Calculated properties

| crystal | space group | case | functional | remark | result |
|---|---|---|---|---|---|
| dinickel silicide | Pnma, orthorhombic | one O atom captured by the Si monovacancy, oxygen with 1 Si and 4 Ni in its coordination shell | DFT (r2SCAN) | rough, from a coarse k-mesh | V$_{rel}$ 1.9 Å^3 |
| gallium monoarsenide | - | beryllium–arsenic defect pair (Be$_\text{Ga}$–As$_\text{Ga}$), charge -1, Cs symmetry, local vibrational mode: the 3rd highest of 3 | DFT (r2SCAN) | less sure, as it changed much in a smaller cell | harmonic vibrational frequency 469 cm^-1 |
| EtNH2 adsorbed on bare W(110) | - | molecular adsorbate, areal density 0.88 nm⁻² | vdW-DF2 | - | closest bonding distance of adsorbate N to surface W 2.37 Å |
| amorphous InGaZnO$_{4}$ quenched at 270 K/ps | - | Ga atom (bonded to 5 O; 3.54 Å from the defect) at interstitial H (charge +1; as a hydroxyl; nearest metals Ga at 2.3 Å, Ga at 2.5 Å, In at 3.2 Å, Ga at 3.4 Å and In at 3.5 Å) | LAK on r²SCAN geometries | such values missed their lab check; a learned potential made the glass; includes a lasting rearrangement of the glass | ⁷¹Ga quadrupole coupling constant (C_Q) 18.4 MHz |
| amorphous SiO$_{2}$ film surface with an areal OH density of 4.1/nm² | - | reaction O-[C4H12NSi]* + HfCp(NMe2)3 → O-Hf(C5H5)(NMe2)2* + [C4H12NSi]NMe2 (HfCp(NMe2)3 = (cyclopentadienyl)tris(dimethylamido)hafnium) at a full inhibitor layer of bis(dimethylamino)dimethylsilane (bound by SiMe2(NMe2)2 + H* → SiC4H12N* + C2H7N; 2.1 per nm²), at a gas pressure of 10 Pa, in a 1.45 nm² simulation cell | transition-state theory on ωB97M-V//r²SCAN+rVV10 | not checked against measurements; an unconfirmed saddle; one patch of a glass that a learned potential made; the slab has a lower form; with estimated vibrations | log10 of the site-normalized net reaction rate in s⁻¹ at 150 °C, with competing channels neglected -24.1; log10 of the site-normalized net reaction rate in s⁻¹ at 250 °C, with competing channels neglected -20.5; log10 of the site-normalized net reaction rate in s⁻¹ at 350 °C, with competing channels neglected -18.1 |
| Cu atom dissolved interstitially in amorphous La$_{2}$Si$_{2}$O$_{7}$ | - | net charge -1, Fermi energy at midgap, cell average over ground-state sites | r²SCAN+rVV10 on r²SCAN geometries | not checked against measurements; a learned potential made the glass | heat of solution relative to bulk Cu 3.09 eV; E$_{sol}$ (ref. free Cu atom) -1.04 eV |
| HCO* dissociation to CH* + O* at the (211) surface of rhodium | - | - | harmonic transition-state theory on RPBE//rev-vdW-DF2 | - | log₁₀ of the forward rate constant k$_{f}$ (s⁻¹) at 200 °C 5.5; log₁₀ of the forward rate constant k$_{f}$ (s⁻¹) at 300 °C 6.8; log₁₀ of the forward rate constant k$_{f}$ (s⁻¹) at 400 °C 7.7; log10 of the backward rate constant in site⁻¹ s⁻¹ at 300 °C and unit coverages 2.0 |
| P-substituted 2H-WSe$_{2}$ (P63/mmc, 1.56% of Se replaced, N_P = 5.0×10²⁰ cm⁻³) | - | neutral dopants periodically arranged in the layered bulk, cell fixed to the undoped r2SCAN+rVV10 one, spin-orbit interaction omitted | r²SCAN on r²SCAN+rVV10 geometries | not checked against measurements; the sampled k-points may miss some valleys | depth of the Fermi level below the VBM (pristine host, same hole density, compensating jellium) 0.257 eV |
| gas-phase ligand exchange Mo(N(CH3)2)4 + SiH2Cl2 → Mo(N(CH3)2)3Cl + SiH2ClN(CH3)2 | - | - | transition-state theory with Eckart tunneling on PBE0-D3(BJ)//ωB97X-D3(BJ) | not checked against measurements | log10 of the high-pressure-limit rate constant (cm³ molecule⁻¹ s⁻¹) at 100 °C -20.1; log10 of the high-pressure-limit rate constant (cm³ molecule⁻¹ s⁻¹) at 200 °C -19.1; log10 of the high-pressure-limit rate constant (cm³ molecule⁻¹ s⁻¹) at 300 °C -18.4; log10 of the high-pressure-limit rate constant (cm³ molecule⁻¹ s⁻¹) at 400 °C -17.9 |
| SiHI$_{3}$ on the Si-terminated (10-12) surface of TaSi$_{2}$ | - | - | rev-vdW-DF2 | - | change in zero-point energy upon adsorption -0.02 eV; net adsorbate charge (Bader partitioning of the electron density) -0.06 e; work function change upon adsorption at one adsorbate per 1.53 nm² -0.21 eV; ω$_{max}$ of the adsorbate (harmonic) 1818 cm^-1 |
| the gas-phase ion-pair formation e⁻ + Si(NH2)(OMe) → Si(NH2)⁺ + OCH3⁻ + e⁻ | - | - | PBE0-D3(BJ)//ωB97X-D3(BJ) | not checked against measurements | 0 K thermochemical threshold energy 9.94 eV |
| amorphous 1:3:2 indium-gallium-zinc oxide | - | O atom (bonded to 2 Ga and 1 Zn; to 1 In, 2 Ga and 1 Zn without the defect; 2.58 Å from the defect) at an O vacancy holding one H (charge -1; as H on metal; the missing O was bonded to 2 In and 1 Ga; nearest metals Ga at 1.8 Å, In at 1.8 Å, In at 2.0 Å, Ga at 3.2 Å and Ga at 3.2 Å) | LAK on r²SCAN geometries | such values missed their lab check; a learned potential made the glass; it may ionize in a larger cell; metals trap two of the electrons, and in HSE06 such forms are almost never as stable as charge +1 | C_Q (e²qQ/h) of ¹⁷O 5.35 MHz |
| reaction Ti(cyclo[CCHCHCHCH])Cl3* → TiCl3* + cyclo[CCHCHCHCH]* on Si-terminated TiSi(210) (axes b < c < a) | - | - | harmonic transition-state theory on optB88-vdW//rev-vdW-DF2 | the same calculation in rev-vdW-DF2 missed its lab check on barriers; a bond is so stretched that an adsorbate may be little more than its pieces | log₁₀ of the forward rate constant k$_{f}$ (s⁻¹) at 200 °C 11.3; log₁₀ of the forward rate constant k$_{f}$ (s⁻¹) at 300 °C 11.6; log₁₀ of the forward rate constant k$_{f}$ (s⁻¹) at 400 °C 11.8 |
| GaAs (space group F-43m) doped with Ge to 1.4×10²¹ cm⁻³ (6.25% substitution of As) | - | without spin-orbit coupling, periodic arrangement of neutral dopant atoms, undoped bulk r2SCAN cell dimensions | DFT (r2SCAN) | not checked against measurements | E$_{c}$(L) − E$_{CBM}$ in the undoped host 0.411 eV; dopant-induced change in the L-valley offset from the conduction band edge -0.041 eV |
| dissociation of adsorbed C$_{2}$H$_{4}$ into CH$_{2}$CH* and H* on Si-terminated NiSi$_{2}$(111) | - | - | r²SCAN+rVV10//rev-vdW-DF2 | not checked against measurements | reaction energy relative to isolated adsorbed species, without coadsorbate interactions 0.36 eV |
| the gas-phase dissociative electron attachment e⁻ + AlH2(CF3) → AlH(CF3)⁻ + H | - | - | r²SCAN-D4//ωB97X-D3(BJ) | not checked against measurements | 0 K thermochemical threshold energy 1.72 eV |